DFT results

formula & space group & system & method & result \\
\hline
In2Al2PAs3 & Pm & Pb substituting for In (next to 3 As and 1 P), 12.5% Pb & PBE & computed widest DOS gap near the Fermi level E$_F$ 0.406 eV; computed highest occupied to lowest unoccupied eigenvalue gap 0.000 eV \\
GaIn$_4$P$_5$ & R3m & - & r²SCAN+D3(BJ)-ATM & electron effective mass 0.10 m_0 \\
Co3NiCu2 & C2/m & - & SevenNet-0 (machine-learned potential) & average volume per atom 11.3 Å^3/atom \\
(100) AlInN$_2$ surface & Pna2$_1$ & d$_{slab}$ = 11.5 Å & HSE06@PBE & E$_{vac}$ − E$_{VBM}$ 6.09 eV \\